Calculated properties

Task: estimate the HSE06 ΔSCF on r²SCAN geometries result for the Ti_Si-Al_Si complex in β-trisilicon tetranitride (charge -1, atom: N with 1 Si at 1.69 Å, 1 Al at 1.83 Å and 1 Ti at 1.83 Å, 1.8 Å from the defect) (remark: such values missed their lab check).
Answer: ΔEB(N 1s) relative to the same site in the perfect lattice -1.66 eV and N 1s core-level shift with respect to the site-averaged pristine bulk value -1.56 eV

Task: estimate the r²SCAN with semicore states result for an O atom (bonded to 2 In and 1 Ga at 1.85 to 2.32 Å) in amorphous In-Ga oxide (In:Ga = 2:1) (defect-free, quenched sample 4) (remark: such values missed their lab check; a learned potential made the glass).
Answer: ¹⁷O QCC (C_Q) 4.72 MHz

Q: What does HSE06 ΔSCF on r²SCAN+rVV10 geometries give for a C atom (bonded to 2 F and 2 C; one of 4 alike) of intact adsorbed octafluorocyclobutane on clean (10-10)-oriented AlN surface (coverage 1.08 × 10¹⁴ cm⁻²) (remark: not checked against measurements; less sure, as electrons probably drifted into a level that the hole pulls down)?
A: The core-level C 1s binding-energy shift (relative to C bonded to 2 F and 2 C in gaseous C4F8) is -0.62 eV.

Task: estimate the r²SCAN+rVV10 result for the ligand transfer O* + PCl3 → O-PCl2* + Cl*, which hands Cl to a top Ti atom (originally bonded to 5 O) on uncovered (110) surface of TiO2 in the rutile structure (1.15 nm² surface cell) (remark: not checked against measurements; its electronic state is in doubt; other bonds change too; sensitive to the slab's thickness).
Answer: reaction energy from the separated reactants to the product -1.49 eV

Q: What does r²SCAN ΔSCF on HSE06 geometries give for a Ga atom (bonded to 4 O at 1.82 to 1.86 Å; 2.9 Å from the defect's centre; 0.5 Å into the amorphous InGaZn4O7 from the interface) at interstitial O (charge 0; 0.3 Å into the amorphous Al2O3 from the interface) in a stack of Al2O3 on InGaZn4O7 (both amorphous) (remark: atoms' shifts narrowly missed their lab check; one small model of the interface)?
A: The Ga 2p BE shift vs. the same atom without the defect is 0.00 eV.

Task: estimate the LAK ΔSCF on r²SCAN geometries result for an O atom (of a hydroxyl; neighbours Zn at 1.97 Å (which has 4 O), In at 2.14 Å (6 O); H at 1.004 Å; 1.0 Å from the defect) at interstitial H (charge -1; as a hydroxyl; nearest metals Zn at 2.3 Å, In at 2.5 Å, Zn at 2.6 Å, In at 2.8 Å and In at 2.8 Å) in amorphous 2:1:3 indium-gallium-zinc oxide (remark: a learned potential made the glass; it may ionize in a larger cell; metals trap two of the electrons, and in HSE06 such forms are almost never as stable as charge +1; without the cell's charged background, about 0.2 eV higher per unit of positive charge).
Answer: ΔBE(O 1s) relative to the O mean in the defect-free film 0.73 eV

Q: What does HSE06 on r²SCAN geometries give for an In atom (bonded to 4 O; 3.69 Å from the defect) at an O vacancy holding one H (charge +1; as H on metal; the missing O was bonded to 2 In and 2 Zn; nearest metals Zn at 1.9 Å, In at 2.2 Å, In at 2.4 Å, Zn at 2.7 Å and Zn at 3.6 Å) in amorphous indium-zinc oxide (1:5 In:Zn) (remark: such values missed their lab check, which had only other elements; a learned potential made the glass)?
A: The ¹¹⁵In NQCC (C_Q) is -227 MHz.

Q: What does r²SCAN+rVV10 give for centrosymmetric orthorhombic Hf0.5Zr0.5O2 (Pbcn) (εxx = εyy = +2% referred to the polar phase's (101) plane, this phase's own lowest-energy orientation, one SQS realization, Hf16Zr16O64)?
A: The mean Bader net atomic charge on hafnium is 2.74 e, the mean Bader net atomic charge on zirconium is 2.70 e and the mean Bader net atomic charge on oxygen is -1.36 e.

Q: What does r2SCAN give for P_i in amorphous Ru50Ta50 (optimized from starting points in the largest free-volume pockets, avg. over sites) (remark: a learned potential made the glass)?
A: The Bader charge of P at its equilibrium site is -0.95 e, the volume of the Bader basin of P at its resting site is 14.2 Å3, the on-site magnetic moment of phosphorus in its relaxed configuration is 0 μ_B and the relaxed NN distance around P is 2.31 Å.

Q: What does r²SCAN on r²SCAN+rVV10 geometries give for a surface Ge atom (bonded to 3 Ge, and to C of the adsorbate; 1.6 Å below the adsorbate-free surface's top heavy atom) beside reacted InMe3 (split into C2H6In (on O) and CH3 (on Ge)) on Ge(100)-(2×1), with one OH and one H on each dimer, and every OH on the same side of the row (coverage 0.78 per nm²) (remark: other products may be lower)?
A: The Bader charge on Ge in the ground state is 0.40 e and the final-state Bader charge of Ge, including the core-hole charge is 0.07 e.

Task: estimate the RPBE result for a single V adatom on θ-TaN(0001), with a full layer of NH in the places of the next N (remark: the same calculation in r2SCAN+rVV10 missed its lab check on barriers; an idealized termination).
Answer: minimum activation energy for surface diffusion by hopping 1.524 eV

Q: What does r2SCAN give for cleavage fracture on a (001) plane decorated with Nb_Mo substitutional defects in moly disilicide (space group I4/mmm) (C11b structure, Nb sheet of 2.44 nm⁻² or 1 per 4 primitive surface cells, uncharged cell, fracture plane between atomic layers spaced 1.33 Å, Si outermost on each face)?
A: The rigid-body separation energy E_sep at a crack opening of 0.25 Å is 0.386 J/m^2, the rigid-body separation energy E_sep at a crack opening of 0.45 Å is 1.003 J/m^2, the rigid-body separation energy E_sep at a crack opening of 0.58 Å is 1.449 J/m^2, the rigid-body separation energy E_sep at a crack opening of 0.65 Å is 1.690 J/m^2, the rigid-body separation energy E_sep at a crack opening of 0.9 Å is 2.516 J/m^2 and the rigid-body separation energy E_sep at a crack opening of 1.4 Å is 3.783 J/m^2.

Q: What does rev-vdW-DF2 give for AlH(N(CH3)2) adsorbed at the Al-terminated (10-11) face of Ni2Al3 (remark: this method missed its lab check)?
A: The E_f (vs. Al(s), CH4(g), NH3(g), H2(g)) is 0.25 eV.

Task: estimate the r2SCAN result for a Ga atom (bonded to 4 O; 3.70 Å from the defect) at an O vacancy (charge 0; the missing O was bonded to 2 Ga and 1 Zn; nearest metals Ga at 1.4 Å, Zn at 1.7 Å, Ga at 1.8 Å, Zn at 3.3 Å and Ga at 3.5 Å) in amorphous gallium-zinc oxide (2:1 Ga:Zn) (remark: not checked against measurements; a learned potential made the glass; with the core hole its sign may differ).
Answer: Ga 1s binding energy shift without final-state effects, relative to the Ga average in the defect-free film -0.10 eV and initial-state gallium 1s core-electron binding energy minus that of the same atom without the defect 0.09 eV

Task: estimate the DD-r²SCAN result for the V_O-S_O complex in monoclinic hafnium(IV) oxide (space group P21/c) (ground-state configuration in each charge state) (remark: not checked against measurements).
Answer: minimum principal component of the elastic dipole tensor for q = 0 (positive = expansive) -5.1 eV, middle principal value of the elastic dipole tensor Pij at q = 0 (positive = expands the crystal) 4.2 eV and highest principal component of the elastic dipole tensor, P_max (charge state 0, positive for expansion of the host) 21.3 eV

Task: estimate the r²SCAN on r²SCAN+rVV10 geometries result for a surface Al atom (bonded to 4 O, and to Cl of the adsorbate; 1.0 Å below the adsorbate-free surface's top heavy atom) beside reacted BCl3 (split into BCl2 (on Al and O) and Cl (on Al)) on bare a-Al2O3 (coverage 0.90 × 10¹⁴ cm⁻²) (remark: one small patch, and a learned potential made the glass; other products may be lower).
Answer: Bader charge on Al in the ground state 2.48 e and final-state Bader charge of Al, including the core-hole charge 2.87 e

Task: estimate the r²SCAN+rVV10 result for a top Mg atom (originally bonded to 5 F) carrying 2 THF on MgF2(110) (1.58 nm² cell) (remark: a state may be metastable).
Answer: q_Bader(Mg) 1.80 e, Σq_Bader over the ligands 0.02 e, Δz of the Mg atom (positive outward) 0.98 Å, bond length from the Mg atom to its nearest bonded surface atom 2.02 Å and remaining surface coordination of the Mg atom, ligands excluded 4

Q: What does LAK on r²SCAN geometries give for 4H-SiC (P63mc) with Ti on 2.78% of the C sites (1.3×10²¹ cm⁻³) (periodic array of neutral dopants, site beside 4 Si (quasi-cubic), at the undoped r2SCAN lattice, site symmetry m, no spin-orbit coupling) (remark: not checked against measurements)?
A: The theoretical band center of the lowest impurity band in the band gap, measured from the valence band maximum is 1.10 eV, the theoretical low-energy edge of the first impurity band in the forbidden gap, referenced to the valence band edge is 0.99 eV, the theoretical upper band edge of the lowest dopant band within the bandgap, referenced to the VBM is 1.20 eV, the fractional occupation of the lowest impurity band within the gap is 100 %, the titanium share of the lowest impurity-derived band in the band gap is 45 % and the Ti-neighbor share of the lowest in-gap impurity band is 26 %.

Q: What does RPBE give for Ti diffusion along the symmetrical [1-10] tilt boundary (Σ = 3, (112) boundary plane) in face-centred cubic Al (remark: the same calculation in r2SCAN missed its lab check)?
A: The activation energy Q for diffusion parallel to [1-10], incl. any defect formation is 1.47 eV, the activation energy Q for diffusion parallel to [11-1], incl. any defect formation is 1.80 eV, the activation energy in the easiest direction minus the bulk value is -0.59 eV and the Qgb,min − Q_bulk + E_seg is -0.68 eV.

Q: What does HSE06 give for a Si vacancy near the interface of nitrided SiO2 on the polar faces of 4H-SiC (0.6 Å into the 4H-SiC from interface 1, the Si face, (0001), of 4H-SiC against nitrided SiO2, at a site bonded to 3 C + 1 N) (remark: one site in one model; a metastable level; the defect moves or rebonds away from this site; a broken-symmetry spin state; this method missed its lab check)?
A: The +1/-1 CTL referenced to the 4H-SiC VBM is 2.05 eV, the 0/-1 CTL referenced to the 4H-SiC VBM is 2.27 eV, the depth of the 0/-1 charge transition level below the conduction band edge of 4H-SiC is 0.86 eV, the Et − Ev (0/-1), a-SiO2 is 4.83 eV and the trap level (0/-1) below EC of a-SiO2 is 2.64 eV.

Q: What does r²SCAN+rVV10//rev-vdW-DF2 give for the reaction HCHO* → CH2* + O* on Mo(110) precovered with 1.7 C6H6 per nm² (1.75 nm² cell) (remark: the same calculation in rev-vdW-DF2 missed its lab check on clean surfaces' barriers; any barrier to entering the layer is left out)?
A: The energy of the activated complex relative to the reactant in the gas phase is -2.18 eV.

Q: What does LC-ωPBE-D3(BJ)/SMD//B3LYP-D4 give for NH4⁺-assisted hydrolysis of the Si-O bond in Si(OSiH3)3-OH, a cluster model of SiO2, in aqueous solution (3 additional explicit waters, etchant concentration 1 mol/L, associative mechanism, alternative to the lowest-energy path located) (remark: this method missed its lab check)?
A: The Gibbs energy of activation at 25 °C taken as the largest increase from the reactants or any preceding minimum is 93.7 kJ mol⁻¹.

Q: What does r²SCAN-D4//ωB97X-D3(BJ) give for the gas-phase reaction RuF5 + CH3OH → Ru(CH3O)F4 + HF (remark: the same calculation in ωB97M-V missed its lab check on activation energies; the saddle lies below the separated products)?
A: The enthalpy of activation at 298 K relative to the separated reactants on the quartet path is -102.6 kJ mol⁻¹.

Task: estimate the HSE06 on r²SCAN geometries result for an O atom (bonded to 3 Ga; 3.17 Å from the defect) at interstitial H (charge -1; as a hydroxyl; nearest metals Ga at 2.4 Å, In at 2.6 Å, Ga at 2.7 Å, Ga at 2.9 Å and Ga at 2.9 Å) in amorphous indium-gallium oxide (1:5 In:Ga) (remark: such values missed their lab check; a learned potential made the glass; metals trap two of the electrons, and in HSE06 such forms are almost never as stable as charge +1).
Answer: ¹⁷O QCC (C_Q) 7.19 MHz

Task: estimate the LAK on r²SCAN geometries result for Si:Cd (Fd-3m, [Cd] = 7.7×10²⁰ cm⁻³, 1.56% of Si sites) (neutral dopants in a periodic supercell, undoped r2SCAN lattice parameters, without SOC) (remark: not checked against measurements; its carriers are neither clearly free nor bound).
Answer: ΔE_CBM (doped minus undoped, host cores aligned) 0.071 eV, retained spectral weight at the conduction band minimum (CBM) 97 %, projection of the CBM state onto Cd 1.4 % and conduction-band-edge spin splitting ΔEc (minority − majority) 0.017 eV

Task: estimate the ωB97M-V/C-PCM//B3LYP-D4 result for Si–O bond cleavage in the silicon oxynitride cluster model SiF3-OSi(NH2)3 by HF in aqueous solution (with 3 extra explicit water molecules and 1 M etchant, via an associative route) (remark: this method missed its lab check).
Answer: log10 k (Eyring, per bond, k in s⁻¹, 25 °C, 1 M etchant) 6.5

Q: What does HSE06 give for an O vacancy with added S near the interface of HfO2 on Si(001) (0.3 Å into the amorphous HfO2 from interface 1, the upper (001) face of Si against HfO2) (remark: one site in one model; includes a wider rearrangement of the stack; this method missed its lab check)?
A: The (+2/0) charge transition level above the Si VBM is 0.63 eV.

Task: estimate the LC-ωPBE-D3(BJ)/SMD//B3LYP-D4 result for the aqueous cleavage of the Si-Si bond of Si(OH)-Si at a corner of a ten-atom cage cut from silicon and capped with H, as on a (111) face (a cluster model of silicon) by HF with H3O⁺ (associative route in 1 M pre-associated etchant with 3 extra explicit solvent waters) (remark: this method missed its lab check; the change with temperature is unreliable; a lower path may exist).
Answer: log₁₀(k_TST/s⁻¹) per bond (80 °C, [preassociated etchant] = 1 M) -8.2

Q: What does PW6B95-D3(BJ)//ωB97X-D3(BJ) give for the prereaction complex for gas-phase formation of MoO(CH3S)Cl3 and HCl from MoOCl4 and CH3SH by protonolysis (in the singlet electronic state) (remark: not checked against measurements)?
A: The enthalpy minus the summed enthalpies of the isolated reactants, all at 298 K is -53.1 kJ mol⁻¹.

Task: estimate the HSE06 at r²SCAN's lattice result for the V_C-S_C complex in 4H-carborundum (space group P63mc) (4H polytype, charge +2, Cs symmetry, atom: the defect's S, with 4 Si as neighbours).
Answer: Einstein frequency along the stiffest axis (all other atoms fixed) 405 cm⁻¹

Q: What does HSE06 give for a Si vacancy near the interface of HfO2/SiO2 on Si(110) (2.8 Å into the Si from interface 1, the upper (110) face of Si against SiO2, at a site bonded to 4 Si) (remark: one site in one model; includes a wider rearrangement of the stack; not converged with the cell's size; this method missed its lab check)?
A: The effective correlation energy U (negative for negative-U behavior), charge state +1 is -0.36 eV.

Q: What does r2SCAN give for an O atom (bonded to 2 In and 1 Ga; 2.47 Å from the defect) at an O vacancy holding one H (charge +1; as H on metal; the missing O was bonded to 1 In and 2 Ga; nearest metals Ga at 1.8 Å, Ga at 1.9 Å, In at 2.1 Å, Ga at 3.0 Å and Ga at 3.3 Å) in amorphous indium-gallium oxide (1:2 In:Ga) (remark: such values missed their lab check; a learned potential made the glass)?
A: The ¹⁷O QCC (C_Q) is 6.09 MHz and the EFG tensor asymmetry is 0.38.